r2SCAN gives In2Sc3P3N2 in C2/m an average distance from N to its 6 nearest neighbors of 2.485 Å and an average distance from P to its 6 nearest neighbors of 2.668 Å.

r2SCAN gives antiperovskite Mn3ZnN in Pm-3m an average distance from N to its 6 nearest neighbors of 1.976 Å.

r2SCAN predicts that Hf2Ti4C3N in C2 has an average distance from N to its 6 nearest neighbors of 2.161 Å and an average distance from C to its 6 nearest neighbors of 2.170 Å.